A titanium dopant on a silicon site (TiSi) in wurtzite-derived BeSiN2 (1 out of 8) was studied in HSE06, where its substitution energy equals 0.54 eV.

Neutral scandium on the silver site (ScAg) in tetragonal La2ScAg [P4mm, #99] (32-atom cell, chemical potentials of the pure elements) was studied in r²SCAN+SOC (remark: doubtful: it includes the strain energy of another functional's geometry), where its ΔEf equals 0.96 eV.

A neutral manganese vacancy (VMn) (site 1 of 2) in triclinic YMnGeO5 [P-1, #2] (32 atoms per supercell) was studied in DD-RSH-CAM, where its calculated largest gap near EF equals 3.321 eV, its calculated energy separation between the highest filled and lowest empty states equals 3.321 eV, its net μ_spin per cell equals 3 μB and its highest spin magnetic moment among all atomic sites equals 2.924 μB.

The (101) surface of U3Si [I4/mcm] (4.8 Å film) was studied in PBEsol, where its density of states N(E) averaged over approximately EF ± 0.2 eV equals 2.772 states/eV per atom.

Within PBEsol, a selenium dopant on a tellurium site (SeTe) in tetragonal Ba2CuTeO6 [I4/mmm, #139] (1 out of 4) (remark: doubtful: the moment doesn't fit the electron count, so bands are partly filled on this k-mesh) is found to have a density of states N(E) averaged over approximately EF ± 0.4 eV of 0.320 states/eV per atom, a spin polarization near EF of -26.10 %, a net μ_spin per cell of 3.321 μB and a highest spin magnetic moment among all atomic sites of 0.540 μB.

monoclinic VMoSiGe3 [Cm, #8] was studied in BEEF-vdW, where its calculated energy gap equals 0.00 eV.

Within MGGAC, the (11-20) surface of Rb2O [R-3m] (8.3 Å film) is found to have an IP of 1.78 eV.

Within r2SCAN, SrAlSiH [P3m1] is found to have a formation energy of -0.53 eV/atom.

A chromium dopant on a tantalum site (CrTa) in monoclinic TaAu4 [C2/m, #12] (1 out of 6) was studied in PBEsol, where its substitution energy equals -0.17 eV.

Neutral interstitial nitrogen (N_i) in tetragonal Pd6CuGa [P4/mmm, #123] (32 atoms per supercell) was studied in r2SCAN, where its largest atomic shift in the host crystal equals 0.270 Å.

orthorhombic VWAsP [Pmn21, #31] was studied in PET-OMAD-S (machine-learned potential), where its formation energy equals -0.49 eV/atom.

Within r2SCAN, neutral interstitial fluorine (F_i) in orthorhombic LaSc2BiO6 [Pmm2, #25] (30-atom cell, chemical potentials of the pure elements) is found to have a ΔEf of -1.65 eV.